## MnFePt4Ga2 in P4/mmm
PBEsol results
average volume per atom: 14.1 Å³ per atom

## Zn3V2O8 in R-3m, (0001) plane strained biaxially by -2%
MACE-MPA-0 (machine-learned potential) results
E(ε) − E(0): 5.241 meV per atom
mean in-plane stress σ∥ (positive = tensile): -3.621 GPa

## Rb2Au2SeS5 in C2, at the lattice parameters of K2Au2SeS5
revM11 results
theoretical band-gap energy: 7.49 eV

## Ge4SPoTe2 in Fmm2, (001) plane strained biaxially by +2.4%
HSE06 results
longest Po bond length in the first coordination shell: 3.114 Å
relative change in the (001) interplanar spacing: -1.605 %